Computed values

formula	system	functional	remark	result
the reaction AlH2(N(CH3)3)* → AlH2* + N(CH3)3* on W(110)	-	r2SCAN+rVV10//rev-vdW-DF2	this method puts whole depositions too far uphill	reaction energy with each species adsorbed separately 0.56 eV
dissociation of adsorbed CO into C and O adatoms on Ir(111) with 3.9 preadsorbed C atoms per nm²	supercell area of 1.03 nm²	RPBE//rev-vdW-DF2	not checked against measurements; the search may have missed a lower arrangement of the layer	reaction energy with each species adsorbed separately 2.68 eV
bond-switch-generated a-SiO2 of normal density	one He atom, lowest-energy interstitial site of one cell, centre 3.21 Å from the nearest pristine host atom, shortest contact with the host He···O 3.21 Å	rev-vdW-DF2 on r2SCAN+rVV10 geometries	not checked against measurements; the glass is a bond-switching model	solution energy (relative to the free gas, negative if bound) -0.05 eV
the gas-phase reaction MoH2Cp2 + Si(OH)2(OSiH3)2 → MoH(OSi(OH)(OSiH3)2)Cp2 + H2	second reactant: a molecular model of a geminal silanol; surface modeled: silica	ωB97X-D3(BJ)	-	Mo–H bond distance (reacting bond, first reactant) 1.67 Å; Mayer's bond order for the reacting molybdenum-hydrogen bond in the first-listed reactant 0.84; Hirshfeld stockholder charge of the first reactant's molybdenum atom 0.35 e; separation between the H and O atoms of the second reactant's reacting bond 0.96 Å; Mayer bond order (MBO) of the reactive H–O bond in the second reactant 0.93